[GLLB-SC] SnGeSi10 (space group Cm): mean electron mass = 0.27 m_e
[WC] AlSc₂InO₆ (space group Cm): mean electron mass = 0.40 m_e
[vdW-DF-cx] AlInO₃ (space group R3c): mean electron mass = 0.29 m_e
[vdW-DF-cx] ZrHf₂S₆ (space group C2/m), isolated sheet, 1-layer-thick film (remark: doubtful): mean electron mass = 0.44 m_e
[SCAN] CdZnLi₄Cl₈ (space group F4̄3m): mean electron mass = 0.43 m_e
[DFT (PBE)] AlCuNCl (space group P3m1): mean electron mass = 0.39 m_e
[DFT (PBE)] NbTaLiKO₆ (space group R3): mean electron mass = 0.86 m_e
[PBE+D3(BJ)] WMo2S3Se3 (space group Cm), sheet, 1 layer (remark: doubtful): mean electron mass = 0.57 m_e
[DFT (PBE)] Zn₄S₂SeTe (space group Cm): mean electron mass = 0.12 m_e
[DFT-LDA] AlGa₂InO₆ (space group R3): mean electron mass = 0.27 m_e
[PW91] Lu2Si4TaNbO16 (space group P-4m2): mean electron mass = 1.94 m_e
[DFT-LDA] SnGeBi₄Te₈ (space group C2/m), isolated sheet, 2 monolayers: mean electron mass = 0.09 m_e
[DFT (PBEsol)] Fe₂SbAsS₂ (space group P2₁): mean electron mass = 0.98 m_e
[RPBE] SnGeSi2O8 (space group Pm): mean electron mass = 0.33 m_e
[PBEsol+D3(BJ)] MgCdZnO3 (space group Cm): mean electron mass = 0.19 m_e
[PBEsol+D3(BJ)] ordered Mg₀.₈Zn₀.₂O (space group Immm): mean electron mass = 0.32 m_e
[GLLB-SC] ZrSn2S6 (space group C2/m): mean electron mass = 0.81 m_e
[DFT-LDA] Al₂GaIn₅P₆As₂ (space group Cm): mean electron mass = 0.07 m_e
[r2SCAN meta-GGA] Zn₄CdMgO₆ (space group Cm): mean electron mass = 0.20 m_e
[r2SCAN meta-GGA] ordered Cs₀.₂₅K₀.₇₅Br (space group Im3̄m): mean electron mass = 0.37 m_e
[r2SCAN meta-GGA] ordered AlAs₀.₂Sb₀.₈ (space group Cm): mean electron mass = 0.33 m_e
[DFT-LDA] Ag₂CS₃ (space group Cmc2₁) (remark: doubtful: the gap is so narrow that the bands may be inverted): mean electron mass = 0.69 m_e
[PBEsol+D3(BJ)] AlSe (space group C2/m), sheet, 2 layers: mean electron mass = 0.36 m_e
[DFT-LDA] tetragonal CuI, isolated sheet, 3 monolayers: mean electron mass = 0.24 m_e
[DFT (PBE)] GaTlSeS (space group Fmmm): mean electron mass = 0.33 m_e
[non-SCC DFTB+LJ (tight binding)] rhombohedral MoS₂, isolated sheet, 4 monolayers: mean electron mass = 0.60 m_e
[r2SCAN meta-GGA] TaAlPb₂O₆ (space group Fm3̄m): mean electron mass = 0.28 m_e
[revPBE] GeTe, isolated sheet (remark: doubtful): mean electron mass = 0.11 m_e
[DFT (PBEsol)] GaAl₃Sc₄O₁₂ (space group R3) (remark: doubtful): mean electron mass = 1.50 m_e
[vdW-DF-cx] CrSiTe₃ (space group R3̄), isolated sheet, 2 monolayers: mean electron mass = 0.63 m_e
[PBE+D3(BJ)] Bi₃SbSe₂Te₄ (space group Cm) (remark: doubtful: the gap is so narrow that the bands may be inverted): mean electron mass = 0.10 m_e
[AM05] GaCs₂BSe₆ (space group P2₁): mean electron mass = 0.85 m_e